DFT results

Task: estimate the PBE+D3(BJ) result for a two-dimensional structure of Mo1 Re1 Se4 (Pmma) (1L).
Answer: ⟨dNN⟩ 2.515 Å, thickness t measured between outermost atomic centres 3.608 Å, lattice constant a 3.203 Å and unit cell dimension b 5.708 Å

Task: estimate the DFT-r2SCAN result for the neutral Mo vacancy (VMo) in Mo1 N2 Ta1 (P-3m1) (36-atom host supercell, chemical potentials taken from the elemental phases).
Answer: formation energy 0.7 eV

Q: What does DFT-PBE give for substitutional Ta (TaTi) in α-Ti (on 1 of 36 sublattice sites) (remark: doubtful: the average over energy may be far from the value at the Fermi level itself, and can even change the other way)?
A: The density of states within about 0.4 eV of the Fermi energy is 1.278 states/eV per atom.

Task: estimate the DFT-PBEsol result for a F2 V1(001) slab (P4₂/mnm) (slab thickness = 4.9 Å).
Answer: workfunction 2.8 eV

Task: estimate the rVV10 result for a rocksalt AlN(001) slab (slab thickness = 10.1 Å).
Answer: electron affinity 1.9 eV
In the lab, AlN (wurtzite, P63mc) shows an electron affinity of 1.9 eV (298 K).

Task: estimate the HSEsol result for Ga5AlN6 (Cm).
Answer: calculated max. energy gap near EF 3.235 eV and calculated occupied-unoccupied gap 3.235 eV

Q: What does DFT-PBE give for F replacing O (FO) in O1 S1 Sn1 (P2₁3) (on 1 of 16 sublattice sites)?
A: The lattice constant a is 5.838 Å, the average distance from the dopant site to its 3 nearest neighbors is 2.349 Å and the atomic volume change ΔΩ/Ω0 is 1.617 %.

Task: estimate the DFT-PBEsol result for the (11-20) surface of SnSiGe2 (R3m) (8.2 Å film, hydrogen-capped).
Answer: surface formation energy with respect to the bulk and H₂ molecules 0.257 J m-2